With r²SCAN, we obtain for NaAg₂Be₂F₇ (space group R32, No. 155) an atomic volume of 12 A^3/atom.
With r²SCAN, we obtain for La₂ScAu₃Ga₄ (space group P-4m2, No. 115) a Bader partial charge averaged over La sites of 1.58 e, a Bader partial charge averaged over Sc sites of 1.49 e, a Bader partial charge averaged over Au sites of -1.36 e and a Bader partial charge averaged over Ga sites of -0.14 e.